Relaxed structures from a DFT study of Mg on Si's site at the Si core of the 90° Shockley partial in SiC (F-43m)

They can include metastable forms and reference structures, such as a clean host or a free molecule. Learned potentials proposed many of the starting structures, and made any amorphous part.

The defect in the dipole's cell (C288MgSi287, charge -1, net moment 1 μB), relaxed in r2SCAN:
576
Lattice="15.0888 -15.1411 0.0158 16.9147 15.1411 -0.0209 0 0 12.3218" pbc="T T T"
Si 13.839 -9.777 0.008
C 8.442 -7.882 0.015
Si 15.609 -7.254 0.006
Si 20.909 -7.256 0.005
C 15.644 -5.363 0.005
C 20.927 -5.38 0.008
Si 22.699 -4.786 0.024
Si 6.593 -4.707 0.004
Si 17.431 -4.735 0.004
C 22.752 -2.899 0.025
C 27.845 -2.914 0.007
C 17.537 -2.845 0.001
Si 2.881 -2.196 0.007
Si 14.024 -2.194 0
Si 8.295 -2.141 0
C 2.633 -0.307 0.014
C 14.283 -0.31 -0.003
C 16.276 2.212 -0.002
C 27.269 2.159 0.004
C 5.887 2.253 0.003
C 11.077 2.363 0.004
Si 18.077 2.842 -0.005
Si 29.046 2.831 -0.008
Si 12.822 2.905 0.005
C 18.153 4.733 0.001
C 23.549 4.682 0.028
C 7.575 4.812 -0.004
C 12.873 4.773 0.01
Si 25.352 5.333 0.003
Si 9.345 5.394 -0.007
Si 14.63 5.381 0.005
Si 19.948 5.353 0.004
C 19.964 7.25 0.001
C 9.341 7.251 0.004
C 14.639 7.26 0.007
Si 11.105 7.856 0.022
Si 16.401 7.89 0
Si 21.752 7.884 0.005
C 11.082 9.72 0.049
C 16.364 9.777 -0.005
C 21.723 9.779 -0.005
Si 12.827 10.358 0.006
Si 18.128 10.411 -0.008
C 18.032 12.301 -0.018
Si 6.076 0.351 0.07
Si 10.894 0.522 0.148
Si 23.544 2.757 0.065
Si 24.522 -2.323 0.171
C 7.739 -0.397 0.152
C 25.056 -0.498 0.605
C 26.59 -0.491 1.315
Si 8.8 0.506 1.263
C 13.054 -12.935 1.544
Si 14.818 -12.296 1.547
C 14.74 -10.406 1.547
C 20.03 -10.365 1.538
Si 11.133 -9.802 1.55
Si 16.51 -9.772 1.547
C 11.131 -7.886 1.545
C 16.492 -7.885 1.546
C 21.773 -7.871 1.549
Si 12.93 -7.251 1.547
Si 18.264 -7.253 1.545
C 12.965 -5.351 1.546
C 18.292 -5.37 1.545
C 7.549 -5.302 1.544
Si 20.066 -4.754 1.548
Si 9.371 -4.665 1.516
Si 14.77 -4.727 1.546
C 20.148 -2.868 1.541
C 9.422 -2.754 1.471
C 14.877 -2.835 1.546
Si 11.334 -2.152 1.529
Si 16.693 -2.204 1.539
C 22.171 -0.381 1.49
C 16.934 -0.317 1.524
Si 18.758 0.311 1.498
Si 30.176 0.313 1.506
C 3.257 2.232 1.536
C 13.651 2.223 1.544
C 18.961 2.2 1.528
C 8.454 2.332 1.499
Si 20.794 2.805 1.533
Si 4.988 2.903 1.52
Si 15.425 2.851 1.542
Si 10.202 2.951 1.536
C 15.498 4.739 1.545
C 20.846 4.709 1.542
C 26.245 4.667 1.537
C 10.223 4.803 1.547
Si 6.697 5.412 1.52
Si 11.99 5.384 1.548
Si 17.275 5.369 1.542
C 17.29 7.26 1.541
C 22.667 7.25 1.548
Si 13.747 7.875 1.548
Si 19.07 7.891 1.54
C 13.713 9.753 1.549
C 19.038 9.786 1.535
Si 15.462 10.397 1.536
Si 20.819 10.431 1.532
C 15.37 12.283 1.522
Si 17.11 12.931 1.52
C 16.891 14.823 1.509
Si 23.545 -7.29 1.555
Si 7.545 -7.23 1.557
C 23.541 -5.441 1.562
Si 25.29 -4.836 1.627
C 3.818 -2.817 1.554
Si 21.922 -2.272 1.555
Si 26.964 -2.327 1.554
Si 5.606 -2.133 1.555
C 5.263 -0.253 1.622
C 11.753 -0.297 1.589
Si 3.46 0.344 1.569
Si 13.495 0.33 1.557
Si 26.27 2.729 1.551
Si 22.654 5.329 1.567
C 11.99 7.249 1.56
C 25.262 -2.992 1.716
C 24.384 2.108 1.656
Si 23.919 0.233 1.869
Si 8.615 -2.096 3.029
C 9.142 -0.273 2.96
C 29.277 -0.335 3.007
Si 21.339 0.269 3.019
Si 27.402 0.265 2.961
Si 7.58 2.955 3.029
C 15.712 -12.926 3.089
Si 17.464 -12.285 3.092
C 12.052 -10.423 3.087
C 17.394 -10.401 3.089
Si 13.836 -9.782 3.086
Si 19.151 -9.761 3.085
C 8.443 -7.887 3.094
C 13.824 -7.887 3.085
C 19.131 -7.887 3.087
Si 15.609 -7.256 3.086
Si 20.894 -7.27 3.087
Si 10.239 -7.233 3.085
C 15.645 -5.365 3.085
C 20.901 -5.412 3.09
C 10.26 -5.313 3.074
Si 22.667 -4.844 3.095
Si 12.081 -4.703 3.088
Si 17.431 -4.735 3.084
Si 6.654 -4.631 3.087
C 22.674 -3.017 3.091
C 27.847 -2.901 3.102
C 12.168 -2.806 3.097
C 17.533 -2.847 3.081
C 6.647 -2.662 3.083
Si 2.861 -2.198 3.083
Si 14.023 -2.189 3.091
Si 19.323 -2.223 3.078
C 2.599 -0.308 3.087
C 14.302 -0.305 3.108
C 19.545 -0.334 3.056
Si 0.813 0.322 3.07
Si 16.105 0.324 3.084
Si 10.891 0.351 3.112
C 11.025 2.242 3.071
C 16.289 2.213 3.079
C 21.658 2.157 3.096
C 27.244 2.164 3.063
C 5.822 2.354 3.073
Si 18.087 2.841 3.074
Si 29.035 2.819 3.058
Si 12.794 2.857 3.082
C 12.849 4.739 3.087
C 18.161 4.736 3.079
C 23.546 4.681 3.128
C 7.577 4.811 3.056
Si 25.353 5.328 3.085
Si 9.341 5.403 3.079
Si 14.619 5.364 3.084
Si 19.957 5.359 3.082
C 14.629 7.246 3.087
C 9.337 7.258 3.087
C 19.977 7.264 3.079
Si 11.106 7.849 3.104
Si 16.395 7.883 3.081
Si 21.772 7.907 3.083
C 11.09 9.703 3.131
C 16.357 9.77 3.076
C 21.762 9.829 3.073
Si 12.825 10.359 3.095
Si 18.122 10.406 3.072
C 18.019 12.294 3.062
Si 14.464 12.917 3.054
Si 6.007 0.498 3.197
Si 23.533 2.758 3.185
Si 24.355 -2.347 3.268
C 23.843 -0.512 3.732
Si 8.108 0.51 4.257
C 22.303 -0.501 4.405
C 26.734 -0.379 4.547
C 13.037 -12.938 4.622
Si 14.809 -12.3 4.627
C 14.734 -10.409 4.629
C 20.029 -10.364 4.636
Si 11.152 -9.783 4.628
Si 16.505 -9.774 4.629
C 11.143 -7.88 4.622
C 16.488 -7.887 4.628
C 21.776 -7.876 4.628
Si 18.259 -7.256 4.627
Si 23.545 -7.282 4.642
Si 7.545 -7.231 4.634
Si 12.936 -7.248 4.625
C 12.973 -5.353 4.623
C 18.286 -5.375 4.627
C 23.542 -5.426 4.647
C 7.55 -5.303 4.628
Si 20.059 -4.765 4.627
Si 9.368 -4.665 4.624
Si 14.774 -4.728 4.625
C 20.133 -2.891 4.623
C 3.802 -2.832 4.617
C 14.885 -2.839 4.626
C 9.408 -2.74 4.623
Si 21.904 -2.328 4.613
Si 26.958 -2.272 4.632
Si 16.696 -2.204 4.623
Si 5.573 -2.144 4.616
C 16.941 -0.318 4.621
Si 3.411 0.334 4.636
Si 18.741 0.315 4.604
Si 30.148 0.309 4.569
C 3.252 2.229 4.621
C 13.645 2.223 4.624
C 18.95 2.205 4.618
C 8.436 2.322 4.561
Si 15.425 2.847 4.619
Si 20.775 2.82 4.621
Si 26.34 2.807 4.636
Si 4.981 2.907 4.622
Si 10.194 2.903 4.605
C 15.495 4.737 4.623
C 20.84 4.72 4.627
C 26.281 4.709 4.62
C 10.215 4.772 4.614
Si 22.648 5.341 4.648
Si 6.699 5.402 4.604
Si 11.983 5.371 4.63
Si 17.275 5.365 4.62
C 11.986 7.238 4.641
C 17.289 7.256 4.62
C 22.664 7.258 4.628
Si 13.745 7.867 4.628
Si 19.069 7.886 4.619
C 13.714 9.743 4.628
C 19.034 9.779 4.611
Si 15.459 10.396 4.615
Si 20.813 10.422 4.61
C 15.365 12.286 4.601
Si 17.105 12.931 4.599
C 16.875 14.823 4.581
Si 25.299 -4.825 4.685
C 25.276 -2.973 4.74
Si 11.303 -2.15 4.654
C 5.154 -0.282 4.664
C 11.617 -0.27 4.696
Si 13.45 0.339 4.651
C 24.558 2.142 4.741
Si 24.988 0.259 4.953
C 7.805 -0.295 5.946
Si 21.511 0.26 6.05
C 10.275 -5.342 6.147
Si 8.316 -2.148 6.091
C 19.633 -0.337 6.104
C 29.359 -0.339 6.127
Si 27.566 0.264 6.082
C 21.69 2.158 6.138
C 5.876 2.251 6.144
Si 7.594 2.932 6.116
C 7.578 4.791 6.135
C 18.024 12.296 6.142
Si 14.469 12.908 6.143
C 15.709 -12.927 6.169
Si 17.462 -12.286 6.172
C 12.055 -10.416 6.172
C 17.395 -10.398 6.171
Si 13.838 -9.778 6.172
Si 19.152 -9.748 6.169
C 8.443 -7.885 6.175
C 13.824 -7.883 6.169
C 19.137 -7.872 6.169
Si 15.608 -7.254 6.169
Si 20.907 -7.255 6.168
Si 10.244 -7.245 6.162
C 15.644 -5.363 6.169
C 20.926 -5.38 6.17
Si 22.698 -4.786 6.186
Si 6.599 -4.7 6.166
Si 12.088 -4.713 6.164
Si 17.431 -4.734 6.167
C 22.751 -2.899 6.186
C 27.843 -2.916 6.168
C 6.516 -2.812 6.154
C 12.193 -2.823 6.167
C 17.537 -2.844 6.164
Si 2.868 -2.198 6.164
Si 14.03 -2.195 6.167
Si 19.334 -2.22 6.156
C 2.597 -0.312 6.178
C 14.304 -0.313 6.169
Si 0.802 0.32 6.157
Si 16.095 0.323 6.156
Si 6.04 0.354 6.156
C 16.281 2.212 6.162
C 27.268 2.158 6.166
C 11.079 2.355 6.154
Si 18.079 2.843 6.157
Si 23.544 2.756 6.226
Si 29.045 2.83 6.155
Si 12.826 2.901 6.163
C 18.154 4.734 6.162
C 23.549 4.681 6.189
C 12.87 4.769 6.169
Si 25.352 5.331 6.164
Si 9.343 5.387 6.154
Si 14.629 5.379 6.165
Si 19.949 5.354 6.165
C 9.339 7.244 6.161
C 14.636 7.257 6.168
C 19.965 7.251 6.162
Si 11.102 7.852 6.183
Si 16.399 7.888 6.161
Si 21.754 7.886 6.165
C 11.08 9.717 6.21
C 16.36 9.775 6.156
C 21.727 9.785 6.153
Si 12.825 10.355 6.167
Si 18.124 10.408 6.151
Si 24.521 -2.323 6.332
Si 10.917 0.505 6.278
C 25.055 -0.499 6.767
Si 8.809 0.491 7.297
C 26.589 -0.492 7.477
C 9.397 -2.775 7.594
C 8.46 2.312 7.626
C 13.055 -12.935 7.707
Si 14.819 -12.296 7.712
C 14.74 -10.406 7.711
C 20.036 -10.375 7.697
Si 11.132 -9.803 7.713
Si 16.51 -9.773 7.711
C 11.13 -7.888 7.709
C 16.492 -7.885 7.709
C 21.775 -7.883 7.703
Si 12.929 -7.251 7.71
Si 18.264 -7.254 7.71
Si 23.545 -7.294 7.716
Si 7.543 -7.235 7.716
C 12.964 -5.351 7.711
C 18.292 -5.37 7.708
C 23.541 -5.444 7.722
C 7.544 -5.311 7.701
Si 20.066 -4.754 7.71
Si 9.363 -4.676 7.66
Si 14.769 -4.727 7.71
C 20.148 -2.869 7.703
C 3.813 -2.824 7.708
C 14.876 -2.835 7.712
Si 21.922 -2.272 7.716
Si 26.964 -2.328 7.716
Si 5.598 -2.162 7.713
Si 16.692 -2.203 7.703
Si 11.313 -2.141 7.688
C 22.17 -0.381 7.651
C 5.282 -0.281 7.721
C 11.752 -0.287 7.74
C 16.937 -0.317 7.691
Si 3.461 0.337 7.704
Si 13.492 0.334 7.717
Si 18.759 0.311 7.662
Si 30.175 0.312 7.672
C 3.267 2.225 7.692
C 13.648 2.225 7.705
C 18.96 2.199 7.691
Si 26.27 2.728 7.712
Si 20.793 2.804 7.695
Si 4.999 2.894 7.681
Si 10.201 2.947 7.689
Si 15.422 2.851 7.704
C 15.496 4.739 7.704
C 20.846 4.708 7.704
C 26.244 4.666 7.699
C 10.221 4.8 7.702
Si 22.653 5.328 7.727
Si 6.704 5.396 7.681
Si 11.988 5.382 7.709
Si 17.273 5.368 7.702
C 11.989 7.247 7.72
C 22.665 7.248 7.708
C 17.289 7.259 7.702
Si 13.746 7.874 7.71
Si 19.069 7.889 7.7
C 13.713 9.752 7.71
C 19.036 9.783 7.694
Si 15.461 10.396 7.697
Si 20.816 10.425 7.692
C 15.369 12.282 7.684
Si 17.109 12.93 7.682
C 16.889 14.822 7.68
Si 25.29 -4.838 7.788
C 24.384 2.108 7.817
C 25.262 -2.993 7.876
Si 23.919 0.233 8.03
C 9.099 -0.341 8.909
Si 27.402 0.266 9.124
C 15.722 -12.927 9.25
C 12.052 -10.422 9.25
Si 13.836 -9.781 9.249
Si 19.159 -9.769 9.248
C 13.824 -7.887 9.248
C 19.134 -7.893 9.248
Si 15.608 -7.256 9.248
Si 20.898 -7.278 9.246
Si 10.235 -7.227 9.246
C 15.645 -5.366 9.247
C 20.903 -5.417 9.249
C 10.251 -5.302 9.233
Si 12.073 -4.696 9.247
Si 17.43 -4.736 9.247
Si 6.649 -4.641 9.245
C 17.534 -2.848 9.243
C 6.636 -2.688 9.232
Si 2.87 -2.201 9.246
Si 19.323 -2.224 9.24
Si 8.597 -2.094 9.157
C 2.637 -0.309 9.248
C 19.546 -0.335 9.219
C 29.278 -0.335 9.171
Si 0.831 0.322 9.233
Si 16.095 0.324 9.248
Si 21.339 0.268 9.181
Si 10.811 0.351 9.226
C 11.01 2.249 9.227
C 16.284 2.213 9.241
C 27.244 2.164 9.225
C 5.85 2.321 9.229
Si 18.083 2.84 9.236
Si 29.035 2.82 9.221
Si 7.622 2.908 9.218
Si 12.779 2.858 9.24
C 12.849 4.742 9.247
C 18.158 4.735 9.24
C 7.581 4.791 9.206
Si 25.352 5.328 9.246
Si 9.343 5.397 9.243
Si 14.617 5.364 9.244
Si 19.955 5.357 9.243
C 14.63 7.248 9.247
C 9.338 7.256 9.246
C 19.975 7.262 9.24
Si 16.395 7.883 9.242
Si 21.769 7.903 9.244
C 16.359 9.772 9.237
C 21.757 9.822 9.232
Si 18.124 10.407 9.233
C 18.026 12.296 9.223
Si 14.465 12.918 9.216
Si 17.476 -12.29 9.254
C 17.4 -10.405 9.25
C 8.441 -7.887 9.255
Si 22.668 -4.846 9.255
C 22.675 -3.019 9.252
C 27.847 -2.901 9.263
C 12.153 -2.798 9.257
Si 14.011 -2.186 9.252
C 14.286 -0.303 9.273
Si 5.992 0.472 9.267
C 21.658 2.156 9.258
Si 23.532 2.758 9.346
C 23.546 4.68 9.289
Si 11.107 7.849 9.266
C 11.09 9.703 9.292
Si 12.826 10.36 9.256
Si 24.355 -2.347 9.429
C 23.843 -0.513 9.893
C 22.304 -0.502 10.566
C 26.733 -0.379 10.708
Si 30.155 0.31 10.729
Mg 8.351 0.397 10.664
C 16.889 14.824 10.741
C 13.041 -12.938 10.782
Si 14.814 -12.3 10.787
C 14.737 -10.41 10.789
C 20.041 -10.376 10.794
Si 11.15 -9.779 10.79
Si 16.508 -9.776 10.789
C 11.14 -7.873 10.784
C 16.49 -7.888 10.788
C 21.78 -7.882 10.787
Si 18.261 -7.258 10.786
Si 23.548 -7.284 10.802
Si 7.543 -7.231 10.794
Si 12.934 -7.245 10.786
C 18.287 -5.377 10.787
C 23.544 -5.426 10.808
C 7.545 -5.307 10.787
C 12.969 -5.349 10.782
Si 20.06 -4.768 10.786
Si 25.3 -4.825 10.846
Si 14.771 -4.727 10.785
Si 9.355 -4.647 10.784
C 20.134 -2.893 10.783
C 3.813 -2.828 10.78
C 14.88 -2.839 10.784
C 9.381 -2.714 10.79
Si 21.905 -2.329 10.774
Si 26.959 -2.271 10.793
Si 5.597 -2.161 10.777
Si 16.693 -2.204 10.782
Si 11.272 -2.143 10.811
C 5.259 -0.281 10.821
C 11.539 -0.257 10.847
C 16.935 -0.318 10.782
Si 3.465 0.337 10.795
Si 13.411 0.346 10.804
Si 18.738 0.314 10.764
C 3.271 2.226 10.781
C 13.632 2.227 10.784
C 18.948 2.204 10.779
C 8.456 2.436 10.761
Si 15.417 2.847 10.779
Si 20.774 2.819 10.782
Si 26.34 2.808 10.797
Si 5.007 2.89 10.79
Si 10.183 2.93 10.772
C 15.493 4.737 10.784
C 20.839 4.719 10.788
C 26.28 4.711 10.782
C 10.237 4.8 10.778
Si 22.647 5.341 10.809
Si 6.712 5.392 10.763
Si 11.99 5.385 10.791
Si 17.273 5.365 10.781
C 11.994 7.25 10.802
C 17.289 7.257 10.781
C 22.663 7.256 10.789
Si 13.75 7.874 10.789
Si 19.069 7.887 10.78
C 13.718 9.748 10.789
C 19.036 9.781 10.773
Si 15.463 10.399 10.776
Si 20.817 10.422 10.772
C 15.37 12.289 10.762
Si 17.112 12.932 10.76
C 25.277 -2.972 10.901
C 24.558 2.142 10.902
Si 24.988 0.26 11.114
Si 21.511 0.259 12.21
Si 27.568 0.265 12.241
C 15.714 -12.927 12.327
Si 17.468 -12.287 12.332
C 12.056 -10.414 12.331
C 17.399 -10.399 12.328
Si 19.156 -9.75 12.325
C 13.824 -7.882 12.328
C 19.139 -7.873 12.326
Si 10.24 -7.236 12.323
C 10.268 -5.325 12.31
Si 12.085 -4.709 12.321
C 6.505 -2.836 12.318
C 12.188 -2.818 12.319
Si 19.334 -2.221 12.315
C 19.633 -0.338 12.264
C 29.361 -0.338 12.284
Si 0.822 0.322 12.314
Si 16.084 0.324 12.311
C 21.69 2.158 12.299
Si 7.609 2.947 12.276
Si 14.471 12.909 12.303
